Computed values

Crystal  Symmetry  Functional  Remark  Enthalpy of mixing ΔH_mix from the P42/mnm end members SnO2 and VO2 [meV atom⁻¹]
tetragonal VSnO4 (vanadium tin oxide)  I4_1md  MACE-MPA-0 (machine-learned potential)  doubtful: the cell and its end members may not have kept one structure  23.92